Calculated properties

| Compound | Space group | System | Method | Result |
|---|---|---|---|---|
| LiTaIrGa | F-43m | on the lattice of LiTaIrAl | DFT-PBEsol | theoretical minimum direct band gap 1.489 eV |
| ZrZn intermetallic | P4/mmm | - | r2SCAN+D3(BJ) | electronic DOS in a window of about ±0.2 eV centered on the Fermi energy 0.234 states/eV per atom |